DFT results

According to ωB97M-V//PBE0-D3(BJ), the gas-phase reaction GaMe2(SiCl3) → GaMe2 + SiCl3 (remark: not checked against measurements) has a BDE at 298 K of 303.6 kJ mol⁻¹, a reaction free energy at 298 K and 1 bar of 257 kJ mol⁻¹, a reaction free energy at 500 K and 1 bar of 223 kJ mol⁻¹ and a reaction free energy at 700 K and 1 bar of 189 kJ mol⁻¹.
According to transition-state theory on RPBE with r²SCAN+rVV10's prefactor, one Ir adatom on the Cu(110) surface biaxially compressed by 3% (remark: not checked against measurements; the adatom is metastable, as it's lower once it enters or rearranges the surface; the adatom is partly embedded, or the surface buckles under it; the prefactor is assumed, and may be tenfold off) has a single-path hopping rate in the most favourable direction at 25 °C of 2.1e+08 s⁻¹, a single-path hopping rate in the most favourable direction at 100 °C of 1.6e+09 s⁻¹, a single-path hopping rate in the most favourable direction at 250 °C of 1.6e+10 s⁻¹ and a single-path hopping rate in the most favourable direction at 400 °C of 5.8e+10 s⁻¹.
At the r²SCAN+rVV10 level, antipolar orthorhombic Hf0.5Zr0.5O2 (Pbca) with 12.5 cat.% Gd, 6.25 cat.% Si and charge-compensating oxygen vacancies (3.12% of O sites) (unstressed, disorder represented by a single Hf13Zr13Gd4Si2O62 quasirandom cell) shows a volume per cation site of 33.78 Å3.
At the LAK ΔSCF on r²SCAN geometries level, InGaZnO4 quenched into the amorphous state at 3 K ps⁻¹ (quenched structure 7, no defects) (remark: such values missed their lab check; a learned potential made the glass) shows a change in mean BE(O 1s) − mean BE(In 3d) vs. crystalline In2O3 of 0.13 eV, an offset of the mean oxygen 1s minus gallium 2p binding-energy difference from the crystalline beta-Ga2O3 value of -0.13 eV and a change in mean BE(O 1s) − mean BE(Zn 2p) vs. crystalline ZnO of -0.24 eV.
At the DFT (PBEsol) level, the band of the symmetric Si-Cl stretch of Cl bonded to Si (mixed with the Ge-Si stretch of Si bonded to three Cl and Ge; skeletal bend at Si bonded to three Cl and Ge; one mode per cell) at the reacting site after the step SiCl2(g) + Cl* → SiCl3* (at a surface Ge atom next to Si) on Cl-capped (001) face of silicon with 2×1 periodicity (slab model with a cell area of 2.4 nm²) (remark: the product may have lower forms) shows an ω_harm of 498 1/cm.
According to CCSD(T)//ωB97X-D3(BJ), the gas-phase EI fragmentation GaH2Cl + e⁻ → [GaHCl]⁺ + H + 2e⁻ (remark: not checked against measurements) has a thermodynamic threshold energy at 0 K of 10.88 eV.
At the transition-state theory on rev-vdW-DF2//r²SCAN+rVV10 level, the reaction O-H* + MoO2Cl2 → O-MoO2Cl* + HCl at a full inhibitor layer of 2,2,6,6-tetramethyl-3,5-heptanedione (enol) (bound by Hthd + OH* → C11H19O2* + H2O; 1.4 per nm²), less one molecule per cell, on amorphous SiO2 with 4.1 OH/nm² (10 Pa gas pressure, 1.45 nm² cell) (remark: not checked against measurements; one patch of a glass that a learned potential made; the slab has a lower form; with estimated vibrations) shows a log₁₀ of the net reaction rate per surface site (s⁻¹) at 250 °C, side reactions ignored of 1.6, a log₁₀ of the net reaction rate per surface site (s⁻¹) at 400 °C, side reactions ignored of 1.1 and a log₁₀ of the net reaction rate per surface site (s⁻¹) at 550 °C, side reactions ignored of 0.7.
At the PBEsol on HSE06 geometries level, iron at the tin position in tetragonal rutile SnO2 (charge 0, spin 2, about D2h symmetry, nucleus: O with 3 Sn at 2.05 to 2.07 Å, 3.79 Å from the atom with the most spin, mean of 4 alike) shows an isotropic ¹⁷O hyperfine constant A_iso of -1.22 MHz, an anisotropic ¹⁷O hyperfine coupling constant b (A∥ = a + 2b) of -0.44 MHz, a CQ(¹⁷O) of 6.47 MHz and a Voronoi spin population of the atom of 0.012 electrons.